Within HSE06, MoO3 (Pmc21) is found to have a calculated energy gap of 3.1 eV. In the lab, MoO3 (α, orthorhombic) shows a band gap of 3.0 eV (bulk, approximate value).
Within G0W0 with spin-orbit coupling, Li2SrCdAs2 (P-3m1) is found to have a calculated energy gap of 1.1 eV.
Cu16TcB15S32 (P-4) was studied in r2SCANh, where its calculated energy gap equals 1.6 eV.
arsenopyrite-type FeAsSe was studied in HSE06, where its calculated energy gap equals 1.1 eV. Experiment gives FeAsSe (P21/c) a band gap of 0.6 eV (arsenopyrite type, ceramic, thermal gap, from data at 600-900 K, resistivity versus temperature).
MgGa2SnN4 (Pc) was studied in HSE06, where its calculated energy gap equals 2.6 eV.
Within r²SCAN, CaWO4 (Cmc21) (non-spin-polarized) is found to have a calculated energy gap of 2.7 eV.
RbLiO (Pnma) was studied in DD-RSH-CAM with spin-orbit coupling, where its calculated energy gap equals 5.8 eV.
LiBiO2(OH)2 (Pm) was studied in HSE06, where its calculated energy gap equals 2.6 eV.
PbBiO2(IO3) (Aem2) was studied in HSE06, where its calculated energy gap equals 1.4 eV.
Within DD-RSH-CAM with spin-orbit coupling, spinel ZnRh2O4 is found to have a calculated energy gap of 3.7 eV. In the lab, it shows a band gap of 2.1 eV (normal spinel, approximate value, ligand-field gap).
Within r²SCAN, PtGaSe (P21/c) is found to have a calculated energy gap of 0.3 eV.
Within an optimally tuned hybrid with spin-orbit coupling, CdBe3Te4 (I-42m) is found to have a calculated energy gap of 2.8 eV.